monoclinic ZrO2(-111) hydroxylated to 4.5 bridged OH groups/nm², surface O atom (bonded to 2 Zr, and to Si of the adsorbate; 0.3 Å below the adsorbate-free surface's top heavy atom) beside the adsorbed product of the step O-H* + SiH2(NEt2)2 → O-SiH2(NEt2)* + HNEt2, coverage 0.75 per nm²
functional: r2SCAN+rVV10
remark: the product may have lower forms
O-Zr bond length (min): 2.15 Å
O-Zr bond length (max): 2.32 Å
surface–adsorbate O–Si bond length: 1.62 Å